Calculated properties

Formula & Symmetry & System & Functional & Remark & Result \\
\hline
elementary step NH3(ads) + F(ads) → NH2(ads) + HF(ads) on tetragonal MoSi2(112) with Si termination & - & - & rev-vdW-DF2 & not checked against measurements & energy change of the surface reaction, each species adsorbed on its own 1.40 eV \\
freestanding ZrO2 membrane with (111) faces and 5 cation layers, derived from the cubic Fm-3m polymorph & - & with 2 H2O taken up on each face per 45 Å² cell & r²SCAN on r²SCAN+rVV10 geometries & not checked against measurements; the film left that phase as it relaxed, and what it became depends on the search & slab energy in excess of the bulk crystal and free H2O at 0 K, divided by the total area of both surfaces -0.040 J/m2; energy measured from the monoclinic (P21/c) bulk and a reservoir of free H2O at 0 K 156.6 meV per cation \\
pristine Cu(111) & - & surface Cu atom (bonded to H and 9 Cu, and to Si of the adsorbate; 0.1 Å above the adsorbate-free surface's top heavy atom; one of 2 alike) beside intact adsorbed SiH2Cl2, coverage 1.14 per nm² & PBEsol ΔSCF on r²SCAN+rVV10 geometries & its lab check passed, but had no case like this & binding energy Eb of the copper 2p3/2 level with respect to the Fermi energy after calibration to one experimental line 933.44 eV; binding energy offset of the copper 2p3/2 photoemission peak from the substrate's own peak 0.63 eV \\
ScPtIn & P-62m & r2SCAN structure & r²SCAN + Boltzmann transport with a constant relaxation time & this method missed its lab check on Hall coefficients for a constant mean free path; so anisotropic that a polycrystal's value can lie far from the mean & ordinary low-field Hall coefficient RH for B ∥ a at 295 K (negative for electrons) 1.54 ×10⁻¹⁰ m³/C; normal Hall coefficient at 295 K in a weak magnetic field parallel to c (negative for n-type conduction) 15.7 ×10⁻¹⁰ m³/C; ordinary RH at 295 K (low-field limit, directional average, negative if electron-like) 6.25 ×10⁻¹⁰ m³/C \\
interstitial H near the interface of amorphous ZrO2 on amorphous SiO2 & - & 0.8 Å into the amorphous SiO2 from interface 1, bonded to 1 O at charge +1, bonded to 1 Zr at charge -1, Fermi level at the VBM of amorphous ZrO2, against H2 molecules & r²SCAN & one site in one model; the H stays a proton, with its electrons on the stack's own atoms; not converged with the cell's size; not checked against measurements & formation energy for a defect charge of 0 1.36 eV \\
amorphous SiO2 (4.1 OH/nm²) & - & etch step (*O)3SiF + HF(g) + H2O(g) → (*O)2SiF2 + *OH + H2O(g) (HF breaking the Si-O back bond, with H2O as the proton's relay), at a site where one Si atom starts bonded to F at 1.58, O at 1.60, O at 1.61, O at 1.63 Å, 1.45 nm² cell & ωB97M-V//r²SCAN+rVV10 & not checked against measurements; one patch of a glass that a learned potential made; one site of one small amorphous model; the reference surface relaxed to a lower form; the surface is metastable, as it has a lower form & coadsorption energy of the two molecules before reaction (negative = bound) -1.19 eV; reaction energy from the separated reactants to the separated products -1.32 eV; reaction energy to the adsorbed products, referenced to the separated reactants, excluding desorption -1.98 eV; product desorption energy 0.66 eV \\
4H-carborundum & - & silicon-site barium (Ba_Si), on the 2a site with 4 C neighbours at a mean 1.88 Å, with the pure elements as reservoirs & HSE06 & not checked against measurements & E_f(q = -2, EF = E_VBM) 12.76 eV \\
In–As bond oxidation in InCl2(H2O)-AsH2 (InAs cluster model) by aqueous H2O2 & - & 3 further explicit waters, etchant at 1 mol/L, an alternative to the lowest path found, multistep oxidation & ωB97M-V/C-PCM//B3LYP-D4 & this method missed its lab check; rough, as a constrained structure stands in for a saddle; probably too high, as this functional overestimates saddles with a long O-O bond; the metal has fewer neighbors than in many solids, so may react far more easily than its film; the metal may hold too few waters; ωB97M-V's barriers on metals are below measured ones & overall free-energy barrier ΔG‡ (25 °C, largest climb from the reactants or any earlier minimum) 133.4 kJ/mol \\
rutile TiO2 with 2 Al for Ti and 1 O vacancy in 8 formula units & - & lowest arrangement found, (110) film at +1% biaxial strain, space group Cm, the ideal rutile cell's axes a ≤ b, single domain at 0 K and fixed strain & LDA & the same calculation in r2SCAN+rVV10 missed its lab check; the cell is polar, so this may be a frozen ferroelectric's response; undoped rutile TiO2 comes out much too soft & average static permittivity ⟨εs⟩ 64.1; zero-frequency dielectric constant for E ⊥ film plane 41.2; static dielectric tensor component εaa 38.1; static dielectric constant along b 38.1; static permittivity εc 116 \\
gaseous acetylacetone (enol) (Hacac) & - & C atom (bonded to 3 H and C; C-C 1.49 Å), isolated molecule & r²SCAN on r²SCAN+rVV10 geometries & - & C Bader charge (ground state) 0.03 e; C Bader charge (core-hole state, incl. hole charge) -1.14 e \\
gas-phase DEA process e⁻ + Mg(O2CH) → Mg + O2CH⁻ & - & - & CCSD(T)//ωB97X-D3(BJ) & not checked against measurements & thermochemical threshold at 0 K 0.27 eV \\
Ta(CH3O)3N(a) + H(a) → Ta(CH3O)2N(a) + CH3OH(a) on an ε-TaN(10-11) slab terminated by N atoms & - & - & rev-vdW-DF2 & the saddle is only one stage's, and another may be higher; DFT didn't follow the whole path & Ta–O distance in the transition state, breaking bond 2.22 angstrom; dTS(O-H), forming bond 1.25 angstrom; absolute value of the transition-state imaginary frequency, frozen slab 1239 cm^-1; net QTAIM charge on the adsorbate in the transition state -0.67 e; ZPE(TS) − ZPE(reactant state) -0.08 eV \\